Simulation summary

Calculations on one tungsten atom incorporated in gamma-phase TiAl at the aluminum lattice site 5.5 Å below the (110) surface terminated by aluminum ((hkl) based on the 4-atom cell) with rev-vdW-DF2 yield a height of W relative to the top atomic plane of the clean surface of -5.53 Å, a deviation of the tungsten atom from the regular lattice position of 0.01 Å, a nearest-neighbor W–Ti distance of 2.76 Å, a nearest-neighbor W–Al distance of 2.81 Å, a W Bader charge of -1.96 e and a max. host atom displacement of 0.08 Å.
Calculations on one W atom filling a single Pt vacancy 4.0 Å beneath the Si-terminated (011) facet of PtSi (shortest axis b, longest axis c) with rev-vdW-DF2 yield a height of W relative to the top atomic plane of the clean surface of -3.82 Å, a deviation of the tungsten atom from the regular lattice position of 0.20 Å, a nearest-neighbor W–Si distance of 2.44 Å, a nearest-neighbor W–Pt distance of 2.90 Å, a W Bader charge of 0.26 e and a max. host atom displacement of 0.16 Å.